Simulation summary

Crystal & System & Functional & Remark & Result \\
\hline
dried non-crystalline SiO2 featuring exposed, strained Si sites and free OH groups at an areal density of 1.4 nm⁻² & methylsilane adsorbed, lateral cell area: 1.45 nm² & r2SCAN+rVV10 & one patch of a glass that a learned potential made; the slab has a lower form & shortest distance from the molecule's Si to the surface's O 3.29 Å; net Bader charge of the adsorbed molecule 0.02 e \\
amorphous HfO2 with 6.7 OH/nm² & trichloro(propyl)silane adsorbed, lateral cell area: 1.19 nm² & r2SCAN+rVV10 & includes a rearrangement of the surface; one patch of a glass that a learned potential made & shortest distance from the molecule's Si to the surface's O 1.72 Å; shortest distance from the molecule's Cl to the surface's Hf 2.85 Å; shortest distance from the molecule's Cl to the surface's H 2.13 Å; elongation of the molecule's most stretched Si-Cl bond on adsorption 14 %; net Bader charge of the adsorbed molecule 0.05 e \\
amorphous Al2O3 with 7.2 OH/nm² & SiH4 adsorbed, lateral cell area: 1.11 nm² & r2SCAN+rVV10 & includes a surface proton's move; one patch of a glass that a learned potential made; the slab has a lower form & shortest distance from the molecule's Si to the surface's O 2.88 Å; net Bader charge of the adsorbed molecule 0.00 e \\